a learned potential, on slabs that it relaxed and DFT didn't gives KLiS30Se6Ta2W16 [P-3m1, trigonal] a Wulff-averaged surface energy from slabs optimized by a machine learning interatomic potential without DFT relaxation of 0.39 J m-2, an area fraction of the dominant facet family in the Wulff shape (MLIP-relaxed slabs, no DFT relaxation) of 79 %, an equilibrium crystal shape (ECS) flatness (slabs relaxed by ML potential, not DFT) of 8.52, an equilibrium crystal shape (ECS) elongation from MLFF-relaxed slabs without DFT relaxation of 1 and a sphericity of the equilibrium crystal shape from slabs relaxed with a machine-learning potential rather than DFT of 0.49.